a free-standing (100) film of 5 cation layers cut from tetragonal (P42/nmc) Hf0.5Zr0.5O2 (indexed on a 3.6 × 3.6 × 5.2 Å cell, Hf and Zr in alternate planes, bare) was studied in one-shot HSE06 on r2SCAN+rVV10 orbitals and geometries (remark: this method missed its lab check; the k-mesh can miss a band edge), where its ionization energy from the bulk VBM averaged over both surfaces equals 6.91 eV.

an unsupported (100) nanosheet comprising 6 cationic layers of orthorhombic Pca21-ZrO2 (ε_biaxial = -3%, bare slab, polar axis ∥ [001]) was studied in one-shot HSE06 on r2SCAN+rVV10 orbitals and geometries (remark: this method missed its lab check; the k-mesh can miss a band edge), where its ionization energy from the bulk VBM averaged over both surfaces equals 8.69 eV.

a free-standing HfO2 slab (parent phase: monoclinic P21/c, orientation: (010), cation layers: 7) (adsorbate-free) was studied in HSE06 on r2SCAN+rVV10 geometries (remark: not checked against measurements; the k-mesh can miss a band edge), where its mean ionization potential (IP) of the top and bottom surfaces equals 9.10 eV, its E_vac − E_CBM averaged over both faces equals 3.61 eV and its theoretical E_gap (counting any surface states) equals 5.49 eV.

Within one-shot HSE06 on r2SCAN+rVV10 orbitals and geometries, a free-standing HfO2 slab (parent phase: monoclinic P21/c, orientation: (-111), cation layers: 6) (bare, doped with 1 Si for Hf per 44 Å² cell, dopants in the middle layers) (remark: not checked against measurements; the k-mesh can miss a band edge) is found to have an ionization energy of the surface with the higher vacuum level of 7.63 eV, an ionisation energy on the lower-vacuum-level side of 7.55 eV, an EA (higher-vacuum-level surface) of 2.15 eV, a depth of the conduction band minimum below the lower of the two surface vacuum levels of 2.07 eV and a theoretical E_gap (counting any surface states) of 5.48 eV.

Within r2SCAN+rVV10, a freestanding (10-10)-oriented film of wurtzite ZnO (P63mc, 6 cation layers thick) (2×1 supercell, 3 HF adsorbed on each surface per 34 Å² cell) (remark: the same calculation in HSE06 missed its lab check; sensitive to the arrangement of H; the k-mesh can miss a band edge) is found to have an ionization energy from the bulk VBM averaged over both surfaces of 6.41 eV.

a suspended 6-cation-layer-thick TiO2 membrane cut parallel to the (001) plane of anatase (I41/amd) (-2% in-plane biaxial strain, unpassivated) was studied in r2SCAN+rVV10 (remark: the same calculation in HSE06 missed its lab check; the k-mesh can miss a band edge), where its ionization energy from the bulk VBM averaged over both surfaces equals 7.45 eV.

Within r2SCAN+rVV10, a freestanding (0001)-oriented film of wurtzite GaN (P63mc, 2 cation layers thick) (OH⁻/H⁺ adsorbed on the positive/negative polar surface, 3 of each per 2×2 supercell of area 35 Å²) (remark: not checked against measurements; sensitive to the arrangement of H; the k-mesh can miss a band edge) is found to have an ionisation energy of the positively polarised face of 6.74 eV, an IP on the negative side of the polarization of 4.41 eV, an electron affinity (EA) on the face with positive polarisation charge of 4.31 eV, an E_vac − E_CBM at the negative polar face of 1.98 eV and a theoretical E_gap (counting any surface states) of 2.43 eV.

a substrate-free film of 8 cation planes cut parallel to (100) from a halite-type MgO crystal (Fm-3m) (2×2 cell, with 1 × (3 O replaced by 2 N) on each face per 35 Å² cell) was studied in one-shot HSE06 on r2SCAN+rVV10 orbitals and geometries (remark: not checked against measurements; the k-mesh can miss a band edge), where its mean ionization potential (IP) of the top and bottom surfaces equals 5.75 eV, its E_vac − E_CBM averaged over both faces equals 3.96 eV and its theoretical E_gap (counting any surface states) equals 1.79 eV.

an isolated Al2O3(100) slab of 6 cation layers built from the θ phase (C2/m) (indexed with a = 11.8 Å, b = 2.9 Å, c = 5.6 Å, (2×1) slab, each surface with 3 adsorbed H2O per 33 Å²) was studied in one-shot HSE06 on r2SCAN+rVV10 orbitals and geometries (remark: this method missed its lab check; some molecules are loosely bound and turn easily; sensitive to the arrangement of H; the k-mesh can miss a band edge), where its ionization energy from the bulk VBM averaged over both surfaces equals 6.33 eV.

Within r2SCAN+rVV10, a (001)-oriented freestanding β-Ga2O3 (C2/m) film 6 cation layers thick (indexed with a = 12.2 Å, b = 3.0 Å, c = 5.8 Å, (2×1) slab, each surface with 2 adsorbed NH3 per 37 Å²) (remark: not checked against measurements; sensitive to the arrangement of H; the k-mesh can miss a band edge) is found to have an ionization energy of the surface with the higher vacuum level of 6.11 eV, an ionisation energy on the lower-vacuum-level side of 5.68 eV, an EA (higher-vacuum-level surface) of 3.27 eV, a depth of the conduction band minimum below the lower of the two surface vacuum levels of 2.84 eV and a theoretical E_gap (counting any surface states) of 2.84 eV.

a freestanding (11-20)-oriented film of wurtzite AlN (P63mc, 5 cation layers thick) (adsorbate-free) was studied in r2SCAN+rVV10 (remark: the same calculation in HSE06 missed its lab check; the k-mesh can miss a band edge), where its ionization energy from the bulk VBM averaged over both surfaces equals 6.37 eV.